Simulation summary

Formula; System; Theory; Remark; Result
peroxide center from intrinsic hole trapping (q = +2) in InGaZnO4 quenched to the amorphous state at 3 K/ps; on atoms within a few Å of an O site at the top of the valence band, originally bonded to Ga at 1.86 Å, Zn at 1.88 Å, In at 2.10 Å, Zn at 2.15 Å; DFT-HSE06; "a learned potential made the glass; not checked against measurements, and a related check on crystals missed; a single hole may be bound too weakly; one site in one model"; correlation energy U including structural relaxation -1.22 eV
an O vacancy near the interface of nitrided SiO2 on the polar faces of 4H-SiC; 4.6 Å into the amorphous SiO2 from interface 1, the Si face, (0001), of 4H-SiC against nitrided SiO2, at a site bonded to 2 Si; DFT-HSE06; "one site in one model; this method missed its lab check"; "effective U for charge state +1 -0.99 eV; effective U for charge state 0 4.61 eV"